compound; case; theory; remark; closest Rh(ads)–Al(surf) contact [Å]; shortest Rh(adsorbate)–Rh(surface) bond length [Å]; closest Cl(ads)–Rh(surf) contact [Å]; Rh-Cl bond length of the adsorbed species [Å]
RhCl adsorbed on the AlCl-precovered (5.9 nm⁻²), Al/Rh-terminated RhAl(110) surface; slab cell with a surface area of 1.01 nm²; rev-vdW-DF2; an adsorbed state may be short-lived; 2.45; 2.86; 2.72; 2.30